Task: estimate the LAK on r2SCAN+rVV10 geometries result for Sb-doped 2H-WS₂ (P63/mmc) with 2.08% of S sites substituted (7.7×10²⁰ cm⁻³) (layered bulk crystal, periodic neutral dopants, pristine r2SCAN+rVV10 cell, no SOC) (remark: not checked against measurements).
Answer: number of mobile holes per impurity atom 1

Task: estimate the PBEsol ΔSCF on r2SCAN+rVV10 geometries result for a Si atom (in ClSi; bonded to Cl, and to 3 Pd of the surface) of reacted Si2Cl6 (split into Cl3Si (on Pd), 2 × Cl (on Pd) and ClSi (on Pd)) on Pd(111) (clean surface) (θ = 0.95 nm⁻²) (remark: its lab check passed, but had no case like this; other products may be lower).
Answer: EB(Si 2p3/2) (EF = 0, calibrated to one experimental line) 100.11 eV

Q: What does HSE06 ΔSCF on r2SCAN+rVV10 geometries give for a Zn atom (bonded to 2 C, and to 2 N of the surface) of intact adsorbed ZnEt2 on bare (101̄0) face of beta-Si₃N₄ (θ = 0.76 nm⁻²) (remark: not checked against measurements; at best metastable, as a reacted form is lower)?
A: The core-level Zn 2p3/2 binding-energy shift relative to Zn bonded to 2 C in gaseous ZnEt2 is -2.78 eV.

Task: estimate the TASK result for an As vacancy near the interface of HfO2 on Ga-terminated GaAs(001) (4.7 Å into the GaAs from interface 1, the upper cation-terminated (001) face of GaAs against HfO2, at a site bonded to 4 Ga) (remark: one site in one model; one charge is only metastable; the same calculation in HSE06 missed its lab check).
Answer: (+3/+2) charge transition level above the VBM of GaAs -0.24 eV, (+3/+1) charge transition level above the VBM of GaAs -0.42 eV and (+2/+1) charge transition level above the VBM of GaAs -0.61 eV